First-principles data

We ran r2SCAN on LuPtSi (I41md) and found that its enthalpy of formation is -1.22 eV per atom. When Zr2V2CN3 (Cmmm) (on the lattice of Ti2V2CN3) is calculated with PBEsol+DMFT, the largest persistent d-electron local moment in the paramagnet is 0.346 μB, the highest instantaneous on-site magnetic moment of the d electrons is 1.763 μB and the mass enhancement factor is 1.404. When Sb4Ta2O11 (P-1) is calculated with HSE06, the computed band-gap energy is 3.77 eV. We ran r2SCAN+rVV10 on cubic SFMO and found that its electronic density of states near the Fermi level (within about 0.2 eV) is 0.163 states/eV per atom, its spin polarization near the Fermi level is -100 % and its maximum atom-resolved spin moment is 3.911 μB. We ran HSE06+D3 on CrO<sub>2</sub>Cl<sub>2</sub> (#4) (at 1 GPa) and found that its longest O–X distance (X = first-shell neighbor) is 1.551 Å and its ΔV/V<sub>0</sub> is -10.64 %. We ran BEEF-vdW on cobalt metastannate (#148) (-1% uniaxial strain along [0001]) and found that its total magnetic moment per atom is 0.60 Bohr magnetons per atom. We ran r2SCAN on CrPt7 (Fm-3m) and found that its total magnetic moment per atom is 0.53 Bohr magnetons per atom. When Ag3Rh3Ir6Al4 (Cm) (at 8 GPa) is calculated with r2SCAN, the mean atomic volume is 14.1 Å³ per atom. When Mg<sub>5</sub>TeSe<sub>4</sub> (#71) (+2% biaxial strain in the (100) plane) is calculated with PBEsol, the mean atomic volume is 22.0 Å³ per atom. We ran r2SCAN on WMoCo (P3m1) and found that its total magnetic moment per atom is 0.53 Bohr magnetons per atom. When Ag<sub>2</sub>YGaGeO<sub>6</sub> (#5) (on the lattice of Ag2InGaGeO6) is calculated with HSE06, the onset of the high-absorption region (α ≥ 10/μm) is 5.094 eV, the optical reflectivity at a wavelength of 589 nm is 10.87 %, the refractive index n (λ = 589 nm) is 1.984, the imaginary refractive index (589 nm) is 0.000, the refractive index n (λ = 193 nm) is 2.182 and the imaginary refractive index (193 nm) is 1.148. When Ba<sub>2</sub>SnTiO<sub>6</sub> (#225) is calculated with r2SCAN, the mean atomic volume is 13.4 Å³ per atom. We ran evGW0@r2SCAN on TlAlPAs (Cm) and found that its computed direct gap E<sub>g</sub>,dir is 0.895 eV. When Mo<sub>2</sub>IrPt<sub>5</sub> (#38) (-1% biaxial strain in the (001) plane) is calculated with PBEsol, the computed band-gap energy is 0.00 eV. We ran PBEsol on PbCdSe<sub>2</sub> (#122) and found that its CBM effective mass is 0.47 m0. We ran PBEsol on VCrMnGe (#216) (remark: doubtful) and found that its enthalpy of formation is -0.23 eV per atom.